Calculated properties

PBE+D3 gives SnZnO₂ [P4mm] a V/N of 17 Å^3/atom.